[rev-vdW-DF2] Si-terminated TaSi₂(101̄2) slab with Br substituted at one Si site 0.4 Å below the surface, Br shifts off the site during geometry optimization: signed vertical distance of Br above the clean slab's top atoms = 0.59 Å, off-site displacement of Br = 1.63 Å, closest bromine–tantalum contact distance = 2.63 Å, q_Bader(Br) = -0.55 e, largest atomic displacement in the host lattice = 0.15 Å
[r2SCAN on r2SCAN+rVV10 geometries] bare Mo(110) slab, reacted AlMe2(OiPr) (split into C4H10AlO (on Mo) and CH3 (on Mo)), 0.89 nm⁻² coverage (remark: other products may be lower): work function of the adsorbate-covered surface = 3.68 eV
[HSE06 hybrid DFT] an O vacancy near the interface of Si4O5N2 on Si(001), 2.8 Å into the amorphous Si4O5N2 from interface 1, at a site bonded to 2 Si (remark: one site in one model): integrated spin density in charge state 0 = 0.00 Bohr magnetons, shortest Si-Si distance across the vacancy in charge state 0 = 3.11 Å
[HSE06 hybrid DFT] H interstitial near the interface of noncrystalline SiO₂ on noncrystalline InGaZnO₄ (model 2), depth of 0.2 Å in amorphous InGaZnO₄ from interface 1, 1 O neighbor(s) in charge state +1, 1 In and 1 Zn neighbor(s) in charge state -1 (remark: one site in one model; one charge is only metastable; the glass itself may hold the carrier; includes a wider rearrangement of the stack; this method missed its lab check): Et − Ev (+1/-1), a-InGaZnO₄ = 3.30 eV, CTL (+1/-1) depth below the a-InGaZnO₄ CBM = -0.67 eV, Et − Ev (+1/-1), a-SiO₂ = 4.77 eV, CTL (+1/-1) depth below the a-SiO₂ CBM = 2.70 eV
[HISS + one-dimensional multiphonon theory with HSE06 coupling] beta-Ga2O3 [C2/m], interstitial N, net spin 1 μB at charge 0 and 0 μB at charge -1, in a metastable form at charge 0 (remark: the carrier changes its orbital on the way; the host also self-traps holes; from an extrapolated curve; other routes probably dominate; near or past the s-wave limit, so it only shows fast capture; such values missed their lab check badly, and real capture can be far faster): direct multiphonon-emission cross section for valence-band hole capture at 300 K, q = -1 = 7.1e-18 cm²
[r2SCAN+rVV10] one H2O molecule on free-standing monolayer h-BN with a ten-atom hole (two fused rings) whose 8 rim atoms each carry one H, the relaxed defect's two sides differ, and one is called the upper (remark: r2SCAN+rVV10 missed its lab check on the few such cases measured; the molecule can also react with the sheet; only a gas that has settled in a well meets a barrier): potential energy at the permeation saddle point relative to infinite gas–sheet separation = -0.279 eV
[r2SCAN-D4//PBE0-D3(BJ)] gas-phase reaction HfCl3(OEt) → HfCl3(OH) + C2H4 (remark: not checked against measurements): one-step activation enthalpy at 298 K = 241.0 kJ/mol
[transition-state theory on rev-vdW-DF2//r2SCAN+rVV10] bare TiN(100) slab, reaction [C4H9S]* + WCl5 → Cl* + [C4H9S]WCl4 at a full inhibitor layer of butanethiol (bound by BuSH → C4H9S* + ½ H2; 5.6 per nm²), less one molecule per cell,, at a gas pressure of 10 Pa, in a 1.78 nm² simulation cell (remark: not checked against measurements; from a constrained structure, not a true saddle; its electronic state is in doubt; the reference layer relaxed to a lower form; the top may be a constrained point on the way into the layer; with estimated vibrations): Arrhenius activation energy referenced to the adsorbed state at 400 °C = 1.17 eV, decadic logarithm of the rate coefficient in s⁻¹ for reaction out of the adsorbed state at 400 °C = 3.4
[TASK on r2SCAN geometries] chlorine-doped β-Ga₂O₃ (C2/m) at a doping level of 6.3×10²⁰ cm⁻³ (1.11% of the oxygen sites), periodic array of neutral dopants, site beside 3 Ga (1 of them tetrahedral), at the undoped r2SCAN lattice, no spin-orbit coupling (remark: the same calculation in HSE06 missed its lab check): computed band gap change of the undoped host at the same electron concentration in a jellium background = -0.024 eV, optical band gap widening (undoped host, same electron concentration, jellium background) = 0.761 eV, optical mass of the pristine host at the same free-electron density with compensating jellium = 0.405 m_0, intraband plasma frequency of the pure host at equal electron doping with a homogeneous neutralizing background = 1.47 eV
[r2SCAN+rVV10] α-quartz SiO₂(0001) slab at a geminal hydroxyl coverage of 9.7 OH/nm², etch step (*O)SiF3 + CHF3(g) → *OCHF2 + SiF4(g) (CHF3 breaking the last Si-O back bond; once the site has reacted with 1 HF), simulation cell of 1.44 nm²: computed thin-slab energy gap before the reaction step, taking surface states into account = 6.26 eV, computed gap between the highest occupied and lowest unoccupied levels of the thin slab, surface states included, after the step and loss of any gaseous product = 6.27 eV
[r2SCAN meta-GGA] cubic RuAl [Pm3̄m], one B atom captured by the Al monovacancy, B with 8 Ru and 6 Al neighbors: ħω_min of the three B normal modes (frozen host) = 25 meV, B vibrational energy ħω (middle of three modes, frozen host lattice) = 25 meV, highest B vibrational frequency ħω in the rigid-lattice approximation = 25 meV
[harmonic transition-state theory on r2SCAN+rVV10//rev-vdW-DF2] reaction Ru(C2H5)Cp(CO)2* → Ru(C2H4)Cp(CO)2* + H* on Ru(10-11) (remark: the same calculation in rev-vdW-DF2 missed its lab check on barriers): log10 of the rate constant of the forward reaction in s⁻¹ at 200 °C = 8.6, log10 of the rate constant of the forward reaction in s⁻¹ at 300 °C = 9.2, log10 of the rate constant of the forward reaction in s⁻¹ at 400 °C = 9.7, log10 of the reaction probability per incident gas molecule at 300 °C = 0.0
[ωB97M-V//ωB97X-D3(BJ)] reaction Zn(NH₂)(g) + e⁻ → Zn⁺(g) + NH₂⁻(g) + e⁻ (remark: not checked against measurements): Eth (thermochemical, 0 K) = 9.77 eV
[B2GP-PLYP-D3(BJ)//ωB97X-D3(BJ)] gaseous Rh(MeCp)2, name: bis(methylcyclopentadienyl)rhodium (remark: not checked against measurements; a ground state's spin is unsure): adiabatic electron affinity (AEA) = -0.09 eV, vertical electron detachment energy of the anion = 0.72 eV
[PBEsol on rescaled r2SCAN geometries] hexagonal Pd₂Si [P6̄2m] (remark: not checked against measurements): bulk ballistic G/A along [0001] (T = 300 K) = 0.478 ×10¹⁵ S/m²
[LAK on r2SCAN geometries] amorphous InGaZnO4 of low density (5.24 g/cm³), Ga atom (with a share of the trapped electrons; neighbours O at 1.87, 1.87 and 1.93 Å; nearest metal Zn at 2.32 Å; 3.42 Å from the defect) at an O vacancy holding one H (charge -1; as H on metal; the missing O was bonded to 1 In and 2 Zn; nearest metals Zn at 1.9 Å, In at 2.4 Å, Zn at 2.8 Å, Ga at 3.2 Å and Ga at 3.4 Å) (remark: such values missed their lab check; a learned potential made the glass; metals trap two of the electrons, and in HSE06 such forms are almost never as stable as charge +1): NQCC C_Q for Ga-71 = -23.2 MHz, asymmetry parameter η of the electric field gradient tensor = 0.79
[r2SCAN-D4//ωB97X-D3(BJ)] gas-phase dissociative ionization e⁻ + GaH3(NHMe2) → GaH3 + HNMe2⁺ + 2 e⁻ (remark: not checked against measurements): Eth (thermochemical, 0 K) = 9.05 eV
[rev-vdW-DF2] single Fe atom on freestanding 1H-NbS₂ monolayer with an S divacancy formed by removing the top and bottom S atoms of one column, at the highest point of the minimum-energy path through the sheet: distance from the sheet's mid-plane = 0.20 Å, q_Bader(Fe) = -0.45 e, local magnetic moment on the Fe atom from Hirshfeld partitioning = 1.11 Bohr magnetons, total spin moment of the cell = 1.45 Bohr magnetons, shortest Fe-Nb distance = 2.26 Å, E_def of the sheet = 0.52 eV
[B2GP-PLYP-D3(BJ)//ωB97X-D3(BJ)] the gas-phase dissociative ionization e⁻ + TaCl5(SMe2) → TaCl4(SMe2) + Cl⁺ + 2 e⁻ (remark: not checked against measurements): Eth (thermochemical, 0 K) = 16.62 eV
[B2GP-PLYP-D3(BJ)//ωB97X-D3(BJ)] Cl-loss channel forming HfH₂⁻ in DEA to gaseous HfH₂Cl (remark: not checked against measurements; spin-contaminated): Eth (thermochemical, 0 K) = 5.01 eV
[PBE0-D3(BJ)//ωB97X-D3(BJ)] gaseous BH3(AsH3), name: (arsine)trihydridoboron (remark: not checked against measurements): vertical ionisation energy (VIE) = 11.02 eV, adiabatic ionization potential = 9.37 eV, adiabatic electron affinity (anion is a weakly bound complex of fragments) = 0.45 eV, VDE of the anionic complex of weakly interacting fragments = 2.66 eV
[r2SCAN meta-GGA] cubic Pt [Fm3̄m], Pt-site Al at the (111) ISF: Bader charge of Al at the site nearest the fault plane = 2.26 e, nearest-neighbour distance of Al at the site closest to the fault plane = 2.744 Å, Q_Bader(Al), far from the fault = 2.29 e, shortest interatomic distance to Al at a site far from the fault = 2.733 Å, ΔV_rel at a site remote from the fault plane = -2.0 Å^3
[RPBE//rev-vdW-DF2] NH₃* → NH₂* + H* on Ir(111) precovered with 7.8 NH/nm², in-plane cell area 1.03 nm² (remark: not checked against measurements): reaction energy E_rxn, non-interacting separate adsorbates = 0.45 eV
[B2GP-PLYP-D3(BJ)//ωB97X-D3(BJ)] gas-phase dissociative ionization e⁻ + GaMe2(OH) → GaMe2 + OH⁺ + 2 e⁻ (remark: not checked against measurements): Eth (thermochemical, 0 K) = 17.62 eV
[RPBE//rev-vdW-DF2] CN* on Al/Sc-terminated Al₃Sc(111), in-plane cell area 1.16 nm² (remark: not checked against measurements; the surface itself rearranges; may be far too high, as forms that rebuild the surface were set aside): adlayer energy of formation normalized per adsorbate, 6.9 adsorbates per nm², reference gases CH₄, NH₃ and H₂ = 2.78 eV, adlayer energy of formation normalized per adsorbate, 7.7 adsorbates per nm², reference gases CH₄, NH₃ and H₂ = 2.83 eV, adlayer energy of formation normalized per adsorbate, 8.6 adsorbates per nm², reference gases CH₄, NH₃ and H₂ = 2.92 eV
[HSE06 ΔSCF on r2SCAN geometries] In-Ga-Zn oxide (amorphous, 2:1:1 metal atomic ratio), O atom (of a hydroxyl; neighbours In at 2.13 Å (which has 4 O), In at 2.39 Å (6 O), In at 2.57 Å (6 O); H at 0.968 Å; 0.97 Å from the defect) at interstitial H (charge +1; as a hydroxyl; nearest metals In at 2.6 Å, In at 2.8 Å, In at 2.8 Å, In at 3.0 Å and Ga at 3.1 Å) (remark: a learned potential made the glass; without the cell's charged background, about 0.2 eV higher per unit of positive charge): O 1s chemical shift in binding energy, referenced to the average of all O sites in the defect-free film = 1.94 eV
[LDA on r2SCAN+rVV10 geometries] N in place of O at the 180° domain wall on (110) in polar orthorhombic (Pca21) Hf0.5Zr0.5O2, with the tetragonal pattern reversed and the polar layers in register, cations ordered in planes that alternate along c, charge -1, defect at (0.25, 0.25, 0.25) of the non-polar parent's cell, 4-fold O site, one defect per 74 Å² of wall, wall moving with oxygen crossing the cation plane (remark: not checked against measurements; depends on the cell's width): pristine-wall migration barrier for the same area of wall = 0.257 eV
[r2SCAN with HSE06 band edges + a polaron self-interaction correction] ceria (CeO₂), Hᵢ (remark: a charge may not be stable; not checked against measurements): zero-phonon line for hole capture in charge state 0 = 3.11 eV, Franck-Condon shift dFC for capture of a hole by a center of charge 0 = 0.51 eV, mean phonon energy ħω for hole capture at q = 0 = 64 meV, lower bound on the Huang–Rhys factor S for hole capture in charge state 0 = 8.0, classical barrier for nonradiative hole capture in charge state 0 = 3.30 eV, free-to-bound emission linewidth at 300 K (hole capture in charge state 0) = 0.46 eV
[HSE06 hybrid DFT] monoclinic YAl₃N₄ [Cm], Mgᵢ, ordered alloy (remark: a lower state may be missing; a further charge may be stable; this method missed its lab check): highest stable defect charge state = 2 e, lowest thermodynamically stable charge state = 0.00 e
[r2SCAN-D4//ωB97X-D3(BJ)] gas-phase dissociative ionization e⁻ + RhCp(NMe3) → RhCp⁺ + NMe3 + 2 e⁻ (remark: not checked against measurements): Eth (thermochemical, 0 K) = 7.78 eV
[r2SCAN meta-GGA] α-quartz GeO2 [P3121], F on O's site, charge -1 (remark: such values missed their lab check): initial-state Ge 2p core-level binding energy shift relative to the pristine crystal for an atom 1.4 Å from the defect center = -0.94 eV, initial-state Ge 2p core-level binding energy shift relative to the pristine crystal for an atom 2.1 Å from the defect center = -0.98 eV, initial-state O 1s core-level binding energy shift relative to the pristine crystal for an atom 2.5 Å from the defect center = -1.04 eV, initial-state O 1s core-level binding energy shift relative to the pristine crystal for an atom 2.6 Å from the defect center = -0.98 eV, initial-state O 1s core-level binding energy shift relative to the pristine crystal for an atom 2.8 Å from the defect center = -0.82 eV, initial-state Ge 2p core-level binding energy shift relative to the pristine crystal for an atom 3.0 Å from the defect center = -0.54 eV
[HSE06 hybrid DFT] Si dangling bond (backed by two O and one Ge) near the interface of SiO2 on Ge(001), 1.1 Å into the amorphous SiO2 from interface 2, total charge +1, reaction: Si-H + H in a bond of the channel → bare Si + H2 (remark: one path at one site in one model; the bonds that change differ from those named; more than one step, with one saddle converged; this method missed its lab check): transition state (TS) energy with the noninteracting neutral dangling bond, H₂ gas molecule and Ge valence-band-edge hole as the reference = 1.14 eV